Simulation summary

rVV10 predicts that Al₂Ge₄O₁₁ [P-1] has a B0 of 51 GPa.
DFT (PBEsol) predicts that ZnCd3O2S2 [C2] has a B0 of 86 GPa.